{"compound": "HfCo6Zn5", "space_group": "Cmmm", "method": "v2-sregTM", "D(E) averaged from about 0.4 eV below to about 0.4 eV above E_F [states/eV per atom]": 1.004}
{"compound": "C49-titanium disilicide", "system": "Mo(Ti), 25% Mo", "method": "r²SCAN+D3(BJ)", "D(E) averaged from about 0.4 eV below to about 0.4 eV above E_F [states/eV per atom]": 0.370}
{"compound": "Ca₂Ag₃Ga₄Al", "space_group": "P4̄m2, tetragonal", "system": "neutral Va(Ag) (8-fold site), 30-atom cell", "method": "r²SCAN+rVV10", "D(E) averaged from about 0.4 eV below to about 0.4 eV above E_F [states/eV per atom]": 0.426}
{"compound": "Cr4AgZnSe8", "space_group": "I-4m2", "system": "Bi substituting for Se (next to 1 Ag and 3 Cr), 1 in 16", "method": "hybrid DFT (HSE06)", "D(E) averaged from about 0.4 eV below to about 0.4 eV above E_F [states/eV per atom]": 0.098, "spin polarization ratio near the Fermi energy [%]": 55.71, "total spin moment m_s of the cell [Bohr magnetons]": 25, "largest single-site spin moment (m_max) [Bohr magnetons]": 3.300}
{"compound": "Ta₃NbV₂C₆", "space_group": "P3m1, trigonal", "system": "W(V) (site 2 of 2), 1 in 8", "method": "r²SCAN+rVV10", "remark": "doubtful: the cells may differ in a second way, such as a distortion that only some of them made, so their differences needn't come from the stated change", "D(E) averaged from about 0.4 eV below to about 0.4 eV above E_F [states/eV per atom]": 0.366}
{"compound": "Zr₄AuSnC₂", "space_group": "P6̄m2, hexagonal", "system": "neutral Va(Zr) (site 2 of 2), 32-atom cell", "method": "HISS", "D(E) averaged from about 0.4 eV below to about 0.4 eV above E_F [states/eV per atom]": 0.386}
{"compound": "Co₂NiAl₃", "space_group": "P4/mmm, tetragonal", "system": "neutral Va(Al) (next to 4 Co and 4 Ni), 24-atom cell", "method": "DFT (r2SCAN)", "D(E) averaged from about 0.4 eV below to about 0.4 eV above E_F [states/eV per atom]": 0.447}
{"compound": "TaW3S2Se6", "space_group": "P-6m2", "system": "Sb substituting for Se (site 2 of 3), 16.7% Sb", "method": "rVV10", "D(E) averaged from about 0.4 eV below to about 0.4 eV above E_F [states/eV per atom]": 0.383}
{"compound": "Y₂RuIr₃Si₄", "space_group": "P4̄m2, tetragonal", "method": "r²SCAN+SOC", "D(E) averaged from about 0.4 eV below to about 0.4 eV above E_F [states/eV per atom]": 0.452}
{"compound": "HfTi2C2N", "space_group": "P3m1", "system": "neutral C vacancy (next to 6 Ti), 54-atom cell", "method": "vdW-DF2", "D(E) averaged from about 0.4 eV below to about 0.4 eV above E_F [states/eV per atom]": 0.261}
{"compound": "Ag₇Cu₂", "space_group": "C2/m, monoclinic", "system": "neutral Agᵢ, 36-atom cell", "method": "r²SCAN+SOC", "D(E) averaged from about 0.4 eV below to about 0.4 eV above E_F [states/eV per atom]": 0.243}
{"compound": "ZrCo₃Ni₃Ge₆", "space_group": "P31m, trigonal", "system": "neutral Va(Ni), 39-atom cell", "method": "TASK", "D(E) averaged from about 0.4 eV below to about 0.4 eV above E_F [states/eV per atom]": 0.566}
{"compound": "Mg₂Sc₂Ir₄B", "space_group": "I4/mmm, tetragonal", "system": "N(B), 1 in 4", "method": "hybrid DFT (HSE06)", "D(E) averaged from about 0.4 eV below to about 0.4 eV above E_F [states/eV per atom]": 0.171}
{"compound": "Fe₃Co₅", "space_group": "R3̄m, rhombohedral", "system": "Ga(Co) (next to 8 Co), 1 in 20", "method": "DFT (r2SCAN)", "D(E) averaged from about 0.4 eV below to about 0.4 eV above E_F [states/eV per atom]": 0.566, "spin polarization ratio near the Fermi energy [%]": -53.84, "largest single-site spin moment (m_max) [Bohr magnetons]": 3.091}
{"compound": "TiSnPt₂Se₈", "space_group": "P3m1, trigonal", "system": "neutral Sn(Pt) (site 1 of 2), 36-atom cell", "method": "rVV10", "D(E) averaged from about 0.4 eV below to about 0.4 eV above E_F [states/eV per atom]": 0.293}
{"compound": "211 MAX phase Ta₂AlC", "system": "Co(Ta), 1 in 16", "method": "optB86b-vdW", "D(E) averaged from about 0.4 eV below to about 0.4 eV above E_F [states/eV per atom]": 0.393}
{"compound": "Zr₃V₃C", "space_group": "Fd3̄m, cubic", "method": "HISS", "D(E) averaged from about 0.4 eV below to about 0.4 eV above E_F [states/eV per atom]": 0.962}
{"compound": "tantalum disulfide (TaS₂)", "space_group": "R3̄m, rhombohedral", "system": "Bi(S) (site 1 of 2), 1 in 16", "method": "r²SCAN+D3(BJ)", "D(E) averaged from about 0.4 eV below to about 0.4 eV above E_F [states/eV per atom]": 0.464}
{"compound": "Ba₈La", "space_group": "I4/mmm, tetragonal", "method": "HISS", "D(E) averaged from about 0.4 eV below to about 0.4 eV above E_F [states/eV per atom]": 1.505}
{"compound": "TaNbW₄Mo₂", "space_group": "P4̄m2, tetragonal", "method": "DFT (PBEsol)", "D(E) averaged from about 0.4 eV below to about 0.4 eV above E_F [states/eV per atom]": 0.431, "isotropic shear modulus μ (Hill approximation) [GPa]": 125.0, "Young's modulus (Voigt–Reuss–Hill average) [GPa]": 326.7, "C11 [GPa]": 440.8, "C12 [GPa]": 220.9, "C13 [GPa]": 182.0}
{"compound": "La₂Y₂Sn₂O", "space_group": "I4/mmm, tetragonal", "system": "neutral Va(Sn), 35-atom cell", "method": "vdW-DF-C09", "D(E) averaged from about 0.4 eV below to about 0.4 eV above E_F [states/eV per atom]": 0.861}
{"compound": "Ta₂Ti₂Cu₃", "space_group": "P3m1, trigonal", "method": "hybrid DFT (HSE06)", "D(E) averaged from about 0.4 eV below to about 0.4 eV above E_F [states/eV per atom]": 0.819, "isotropic shear modulus μ (Hill approximation) [GPa]": 54.32, "Young's modulus (Voigt–Reuss–Hill average) [GPa]": 146.3, "Γ-point frequency of the computational cell's topmost phonon branch [cm⁻¹]": 341.1, "Voigt-Reuss-Hill Poisson ratio ν_VRH": 0.347, "isotropic aggregate V_P [km s⁻¹]": 4.738}
{"compound": "HfPd₉Zn₂", "space_group": "P4/mmm, tetragonal", "method": "DFT (PBEsol)", "D(E) averaged from about 0.4 eV below to about 0.4 eV above E_F [states/eV per atom]": 0.799}
{"compound": "TaNb7P8", "space_group": "Cmm2", "system": "neutral Nb vacancy (site 1 of 4), 32-atom cell", "method": "r²SCAN+SOC", "D(E) averaged from about 0.4 eV below to about 0.4 eV above E_F [states/eV per atom]": 0.385}
{"compound": "Mn₂IrAl", "space_group": "F4̄3m, cubic", "method": "SCAN+rVV10", "D(E) averaged from about 0.4 eV below to about 0.4 eV above E_F [states/eV per atom]": 0.418, "largest single-site spin moment (m_max) [Bohr magnetons]": 3.912}
{"compound": "ScNiGa₄", "space_group": "P2₁/m, monoclinic", "method": "optB88-vdW", "D(E) averaged from about 0.4 eV below to about 0.4 eV above E_F [states/eV per atom]": 0.315}
{"compound": "Zr₄TiC₅", "space_group": "R3̄m, rhombohedral", "system": "neutral Nᵢ, 30-atom cell", "method": "DFT (PBEsol)", "D(E) averaged from about 0.4 eV below to about 0.4 eV above E_F [states/eV per atom]": 0.185}
{"compound": "CaPt4Ge2", "space_group": "P42/mnm", "method": "DFT (r2SCAN)", "D(E) averaged from about 0.4 eV below to about 0.4 eV above E_F [states/eV per atom]": 0.395}
{"compound": "Ti₄GaC₂S", "space_group": "P6̄m2, hexagonal", "system": "Hg(Ga), 1 in 4", "method": "vdW-DF2", "D(E) averaged from about 0.4 eV below to about 0.4 eV above E_F [states/eV per atom]": 0.408}
{"compound": "Mo3Ag", "space_group": "Cmmm", "system": "neutral Ag vacancy, 36-atom cell", "method": "DFT (PBEsol)", "D(E) averaged from about 0.4 eV below to about 0.4 eV above E_F [states/eV per atom]": 0.714}
{"compound": "Ni5AsTeSe", "space_group": "Cmcm", "method": "r²SCAN+D3(BJ)", "D(E) averaged from about 0.4 eV below to about 0.4 eV above E_F [states/eV per atom]": 0.695, "enthalpy of mixing ΔH_mix from the I4/mmm end members Ni₅AsTe₂ and Ni₅AsSe₂ [meV atom⁻¹]": 1.226}
{"compound": "Ru5Al6", "space_group": "C2/m", "system": "neutral Al vacancy (6-fold site), 33-atom cell", "method": "r²SCAN+D3(BJ)-ATM", "D(E) averaged from about 0.4 eV below to about 0.4 eV above E_F [states/eV per atom]": 0.709}